hybrid DFT (HSE06) run on Y16C7AsS8 (space group P-1, triclinic) finished: theoretical band gap = 0.00 eV
hybrid DFT (HSE06) run on ordered PbSe0.25S0.75 (space group R-3m, rhombohedral) finished: theoretical band gap = 0.85 eV